Computed values

* Sr2PdAu3Al4 in P-4m2: DFT (r2SCAN) resistivity ρa at room temperature 21 μΩ-cm, c-axis resistivity at room temperature 42 μΩ-cm
* strontium yttrium selenide SrY2Se3 in P-3m1, #164: DFT (r2SCAN) resistivity ρa at room temperature 56 μΩ-cm, c-axis resistivity at room temperature 210 μΩ-cm
* hafnium titanium oxide HfTi2O in Cmmm, #65: PBEsol + SOC resistivity ρa at room temperature 16 μΩ-cm, ρ (I ∥ b) at room temperature 26 μΩ-cm, c-axis resistivity at room temperature 34 μΩ-cm
* niobium cobalt phosphide Nb4CoP in P4/mcc, #124: DFT (r2SCAN) resistivity ρa at room temperature 130 μΩ-cm, c-axis resistivity at room temperature 97 μΩ-cm
* La3MgNi8 intermetallic in R3m, #160: DFT (r2SCAN) resistivity ρa at room temperature 57 μΩ-cm, c-axis resistivity at room temperature 120 μΩ-cm
* WRu3 intermetallic in P6_3/mmc, #194: DFT (r2SCAN) resistivity ρa at room temperature 37 μΩ-cm, c-axis resistivity at room temperature 19 μΩ-cm
* lanthanum titanium antimonide La3TiSb5 in P6_3/mcm, #193: DFT (r2SCAN) resistivity ρa at room temperature 83 μΩ-cm, c-axis resistivity at room temperature 27 μΩ-cm
* erbium nickel phosphide ErNiP in P6_3/mmc, #194: DFT (r2SCAN) resistivity ρa at room temperature 25 μΩ-cm, c-axis resistivity at room temperature 36 μΩ-cm
* Cu3Ag in P4/mmm: DFT (r2SCAN) resistivity ρa at room temperature 2.4 μΩ-cm, c-axis resistivity at room temperature 2.5 μΩ-cm
* Ti3Ir2Ga3 intermetallic in P-62m, #189: PBEsol + SOC resistivity ρa at room temperature 120 μΩ-cm, c-axis resistivity at room temperature 57 μΩ-cm
* CrB-type AlZr: DFT (r2SCAN) resistivity ρa at room temperature 18 μΩ-cm, ρ (I ∥ b) at room temperature 46 μΩ-cm, c-axis resistivity at room temperature 40 μΩ-cm; vs observed: resistivity 105 μΩ cm (293 K)
* RhGa4Al intermetallic in I4/mcm, #140: DFT (r2SCAN) resistivity ρa at room temperature 77 μΩ-cm, c-axis resistivity at room temperature 38 μΩ-cm
* Li5Tl2 intermetallic in R-3m, #166: DFT (r2SCAN) resistivity ρa at room temperature 19 μΩ-cm, c-axis resistivity at room temperature 21 μΩ-cm
* iridium antimonide IrSb in P6_3/mmc, #194: DFT (r2SCAN) resistivity ρa at room temperature 20 μΩ-cm, c-axis resistivity at room temperature 29 μΩ-cm
* CaC2-type lutetium dicarbide: DFT (r2SCAN) resistivity ρa at room temperature 18 μΩ-cm, c-axis resistivity at room temperature 9.4 μΩ-cm
* ZrSn2 intermetallic in Fddd, #70: PBEsol + SOC resistivity ρa at room temperature 14 μΩ-cm, ρ (I ∥ b) at room temperature 17 μΩ-cm, c-axis resistivity at room temperature 16 μΩ-cm